We ran HSE06 + SOC on holes in ZnIn2SnO6 [R3] and found that its Seebeck coefficient α for a doping density of 1e+18/cm³ at 900 K is 904 μV/K, its Seebeck coefficient α for a doping density of 1e+19/cm³ at 900 K is 706 μV/K, its Seebeck coefficient α for a doping density of 1e+20/cm³ at 900 K is 508 μV/K and its Seebeck coefficient α for a doping density of 1e+21/cm³ at 900 K is 310 μV/K.
We ran r2SCAN meta-GGA on MgPd₅Zn₂ [I4/mmm] and found that its (1/ρ)(dρ/dT) at room temperature is 0.35 % per K, its 77 K resistivity is 1.3 μΩ-cm, its electrical resistivity ρ at room temperature of a 8 nm wire oriented along the most favourable of the three axes is 31 μΩ-cm, its current-weighted electron mean free path at room temperature is 34 nm, its Drude lifetime τ_D at room temperature is 40 fs and its κ_e (Wiedemann–Franz, 300 K) is 99 W m⁻¹ K⁻¹.
When Mn₅Si₂ [P4₁2₁2] is calculated with r2SCAN meta-GGA, the 298 K rms displacement ⟨u_c²⟩^(1/2) of manganese atoms is 0.077 Å, the rms displacement of Mn perpendicular to c at 298 K is 0.071 Å, the 298 K rms displacement ⟨u_c²⟩^(1/2) of silicon atoms is 0.074 Å and the rms displacement of Si perpendicular to c at 298 K is 0.081 Å.
When LuAlO3 [R-3c] is calculated with r2SCAN meta-GGA, the cell volume per atom is 9.9 Å³/atom.